Computed values

## SnGe₃ (Imm2, no. 44), (110) slab, hydrogen-terminated film, 11.9 Å thick
r2SCAN+SOC results
remark: doubtful: it includes the strain energy of another functional's geometry
E_surf with the bulk solid and H₂ molecules as reference states: 0.434 J/m2

## diamond cubic Si, (311) slab, hydrogen-terminated film, 9.8 Å thick
LAK results
remark: doubtful: it includes the strain energy of another functional's geometry
E_surf with the bulk solid and H₂ molecules as reference states: 0.256 J/m2

## Ge₅Si (P2₁/m, no. 11), (010) slab, hydrogen-terminated film, 6.0 Å thick
PET-MAD-S 1.6 (machine-learned potential) results
E_surf with the bulk solid and H₂ molecules as reference states: 0.396 J/m2

## SnGe₂ (I4₁/amd, no. 141), (001) slab, hydrogen-terminated film, 9.0 Å thick
r2SCAN+SOC results
remark: doubtful: it includes the strain energy of another functional's geometry
E_surf with the bulk solid and H₂ molecules as reference states: 0.496 J/m2